Computed values

Crystal  System  Method  Remark  Substitution energy of Mg for Ti relative to bulk Mg and bulk Ti [eV]  seg. energy (ref. like site at depth 4.5 Å, negative favors this site) [eV]
Mg in place of one Ti atom 1.3 Å below the Si-terminated C49-TiSi2(021) surface  axes a < c < b, Mg relaxes off the site  r2SCAN+rVV10 on rescaled rev-vdW-DF2 geometries  the same calculation in rev-vdW-DF2 missed its lab check on pure metals; the real surface would probably be partly covered by its own adatoms  1.92  -1.10